Calculated properties

Calculations on LaCrSb3(110) in #57 (top layer Sb, then Sb and La) with r2SCAN+rVV10 yield a WF of 4.38 eV. Calculations on the (100) surface of DyCoGa5 in P4/mmm (ending in 3 Ga over DyCoGa2) with r²SCAN yield a WF of 4.65 eV. Calculations on the (11-20) surface of Sc6FeSb2 in P-62m (ending in 2 Sc over FeSb2) with r²SCAN yield a WF of 3.32 eV. Calculations on DySe(111) in #225 (top layer Se, then Dy) with r²SCAN yield a WF of 4.94 eV. With r²SCAN, we obtain for Ir3Ge(110) in #140 (top layer a half-occupied layer of Ir, then Ir) a WF of 4.90 eV. With r²SCAN, we obtain for Sc4PSe2S(10-1) in #10 (top layer Sc, then SeS) a WF of 2.76 eV. Calculations on SrCu4Sn2(101) in #140 (top layer Cu, then Sn) with r²SCAN yield a WF of 3.86 eV. With r²SCAN, we obtain for Cr(100) in #223 (top layer 3 Cr, then Cr) a WF of 4.89 eV. Experimentally, Cr (Im-3m) has a work function of 4.46 eV (single crystal, (100) face). With r²SCAN, we obtain for ZrFe6Ge6(0001) in #191 (top layer 2 Ge, then Ge) a WF of 5.10 eV. With r²SCAN, we obtain for rocksalt InAs(110) in #225 (top layer a half-occupied layer of InAs, then InAs) a WF of 4.51 eV. In the lab, InAs (F-43m) shows a work function of 4.9 eV (single crystal, (110) face, n-type). With r²SCAN, we obtain for TmCd3(110) in #63 (top layer Cd, then Cd and Cd) a WF of 4.03 eV. Calculations on Hf2CuAu(100) in #99 (top layer HfCu, then HfAu) with r²SCAN yield a WF of 3.43 eV. With r²SCAN, we obtain for the (001) surface of SrRhIrGa2 in I-4m2 (ending in Sr over Ga) a WF of 2.29 eV. With r²SCAN, we obtain for LaPdCu(10-10) in #187 (top layer La, then Pd) a WF of 2.61 eV. With r²SCAN, we obtain for TiCrP(11-21) in #189 (top layer 2 P, then 2 Ti) a WF of 4.39 eV. With r2SCAN+rVV10, we obtain for the (11-1) surface of AgSn2Sb3 in Cc (ending in half a plane of AgSn over 2 Sb) a WF of 4.67 eV. Calculations on CaGa(001) in #63 (top layer CaGa, then CaGa) with r²SCAN yield a WF of 3.39 eV. Calculations on ScRuGe2(010) in #55 (top layer a half-occupied layer of Ru, then 2 Sc) with r²SCAN yield a WF of 3.38 eV. With r²SCAN, we obtain for the (100) surface of Sr4Mg3Ag in P4/mmm (ending in 4 Sr over Mg3Ag) a WF of 2.76 eV. Calculations on L12 VRh3(110) (top layer a half-occupied layer of Rh, then VRh) with r²SCAN yield a WF of 4.29 eV. Calculations on the (11-21) surface of DyIrIn in P-62m (ending in IrIn over Dy) with r²SCAN yield a WF of 3.96 eV. With r²SCAN, we obtain for γ′-TiCo3(100) (top layer TiCo, then 2 Co) a WF of 4.23 eV. Calculations on the (001) surface of Sc5AsSe4 in Immm (ending in half a plane of ScSe over ScSe) with r²SCAN yield a WF of 2.82 eV. Calculations on the (101) surface of NdScSb in I4/mmm (ending in Sb over Sc) with r2SCAN+rVV10 yield a WF of 3.97 eV. Calculations on MnIr2(20-1) in #8 (top layer 3 Ir, then Mn2Ir) with r²SCAN yield a WF of 5.44 eV. With r²SCAN, we obtain for the (100) surface of Ti2V2C3 in C2/m (ending in C over Ti) a WF of 5.78 eV. With r²SCAN, we obtain for the (110) surface of La2Ir3Ge5 in Ibam (ending in half a plane of La over 2 Ge) a WF of 3.87 eV. Calculations on the (10-11) surface of BaRhIrO6 in P312 (ending in 2 O over Rh) with r²SCAN yield a WF of 5.20 eV. With r²SCAN, we obtain for Ti4N(201) in #65 (top layer Ti, then Ti2N) a WF of 4.25 eV. With r²SCAN, we obtain for ThRh4B4(100) in #137 (top layer B, then 2 Rh) a WF of 4.79 eV. Calculations on the (110) surface of Fe2AlSi in Pm-3m (ending in Fe2AlSi over Fe2AlSi) with r²SCAN yield a WF of 4.70 eV. With r²SCAN, we obtain for Sc4RuPt3(001) in #123 (top layer a half-occupied layer of Pt, then Sc, Pt, Sc and Ru) a WF of 4.46 eV.